Calculated properties

Formula; Space group; Case; Theory; Remark; Substitution energy E_sub [eV]
scandium titanium nitride Sc4TiN4; I4/m; substitutional Zr impurity at the Sc site (Zr_Sc), 1 out of 16; r²SCAN; -; 0.35
Ga2S2Te; I4_1md; substitutional Cl impurity at the Te site (Cl_Te), 1 out of 6; PBEsol; doubtful; 0.20
orthorhombic perovskite GaLaO3; -; substitutional Y impurity at the La site (Y_La), 1 out of 8; HSE06; doubtful: it includes the strain energy of another functional's geometry; 0.07
Sr2AlGeAs; P-1; Si substituting for Ge, 1 in 6; HSE06; -; 0.45
M-YTaO4; C2/c; Te substituting for Ta, 1 in 4; r²SCAN; doubtful; 8.34
MoRu5; Amm2; W substituting for Mo, 1 in 6; MACE-MPA-0 (machine-learned potential); -; 0.01
AuBe5-type Cu5Gd; -; substitutional Mn impurity at the Cu site (Mn_Cu) (6-fold site), 1 out of 20; r²SCAN; -; 0.33
tin zinc oxide Sn7ZnO8; Amm2; substitutional Pb impurity at the Sn site (Pb_Sn) (site 2 of 5), 1 out of 14; rVV10; -; 0.38
Ca-Pd-Al compound Ca2PdAl3; P6_3/mmc; substitutional Na impurity at the Ca site (Na_Ca), 1 out of 12; LDA; doubtful: it includes the strain energy of another functional's geometry; 0.99
Ni-Au-Cu-Sn compound Ni2AuCuSn4; P-3m1; substitutional Zn impurity at the Sn site (Zn_Sn) (next to 3 Cu and 3 Ni), 1 out of 16; PET-MAD-S 1.6 (machine-learned potential); -; 0.69
tungsten molybdenum rhenium sulfide W2MoReS8; Imm2; substitutional Bi impurity at the W site (Bi_W), 1 out of 4; HSE06; doubtful: it includes the strain energy of another functional's geometry; 6.60
cesium tin antimonide Cs2SnSb2; C2/c; substitutional Se impurity at the Sb site (Se_Sb), 1 out of 12; PBEsol; -; -0.75
indium aluminum phosphide In5Al2P7; P1; substitutional Ge impurity at the In site (Ge_In) (site 2 of 5), 1 out of 10; WC; doubtful: it includes the strain energy of another functional's geometry; 1.09
Y-Co-In compound YCo2In; Pmma; substitutional Ag impurity at the In site (Ag_In), 1 out of 8; r²SCAN; -; 0.26
akimotoite (MgSiO3); R-3; Ge substituting for Mg, 1 in 8; rev-vdW-DF2; doubtful: it includes the strain energy of another functional's geometry; 5.51
AuLaSrSTe2; Cmcm; substitutional K impurity at the Sr site (K_Sr), 1 out of 6; r²SCAN; doubtful: the cells may differ in a second way, such as a distortion that only some of them made, so their differences needn't come from the stated change; 2.13
Al2GaPdRh2Hf3; Cm; substitutional Co impurity at the Rh site (Co_Rh), 1 out of 6; r²SCAN; -; 1.24
magnesium molybdenum oxide Mg2Mo3O8; P6_3mc; substitutional Sc impurity at the Mo site (Sc_Mo), 1 out of 6; r²SCAN; doubtful: it includes the strain energy of another functional's geometry; -3.18
palladium silver tin antimonide Pd5Ag7Sn3Sb; Pm; substitutional Pb impurity at the Ag site (Pb_Ag) (site 6 of 7), 1 out of 14; r²SCAN; -; 0.74
CdP2; Pna21; Ni substituting for P (site 2 of 2), 1 in 16; SevenNet-0 (machine-learned potential); -; 0.97
gallium aluminum arsenide Ga3Al2As5; I-4m2; substitutional Zn impurity at the Ga site (Zn_Ga) (site 2 of 2), 1 out of 9; HSE06; doubtful: it includes the strain energy of another functional's geometry; 1.19
barium scandium niobium oxide Ba3ScNb2O9; P-3m1; substitutional Cs impurity at the Ba site (Cs_Ba) (site 2 of 2), 1 out of 6; r²SCAN; doubtful: it includes the strain energy of another functional's geometry; 2.51
Ga6P2As3Sb; Pm; Si substituting for Ga (next to 1 As and 3 P), 1 in 12; SCAN; doubtful: it includes the strain energy of another functional's geometry; 1.48
Ti-Ag-Al compound TiAg2Al9; P4/mmm; substitutional Zn impurity at the Ag site (Zn_Ag), 1 out of 8; PBEsol; -; -0.14